Calculated properties

| formula | symmetry | case | method | remark | result |
|---|---|---|---|---|---|
| ordered BiOCl<sub>0.5</sub>Br<sub>0.5</sub> | P4mm, no. 99 | cadmium incorporated on the bismuth sublattice (site 2 of 2), 1 in 8 | PET-OMat-S+D3(BJ) (machine-learned potential) | - | energy of substitution 1.22 eV |
| Cd2 Po1 S1 | I-42d, no. 122 | - | r2SCANh | - | computed largest energy gap near the Fermi level 0.852 eV; computed occupied-unoccupied gap 0.852 eV |
| MnNiP | P4/nmm | - | HSE | doubtful: it includes the strain energy of another functional's geometry | formation energy -0.56 eV/atom |
| S1 Se1 Ta1 | R3m, no. 160 | - | r2SCAN+D3(BJ) | - | volume per atom 20.8 Å³/atom |